First-principles data

Q: What does rev-vdW-DF2 on r2SCAN+rVV10 geometries give for one N2 molecule in borosilicate glass (BSG) with 4 B atoms per 15 Si atoms (Si₃₀B₈O₇₂ cell) (most stable site in a single supercell, center 3.22 Å from the nearest unperturbed host atom, shortest guest–host distance d(N–O) = 3.06 Å) (remark: not checked against measurements; the glass is a bond-switching model)?
A: The binding energy of the dissolved species in the host (free gas as zero, negative if bound) is -0.28 eV.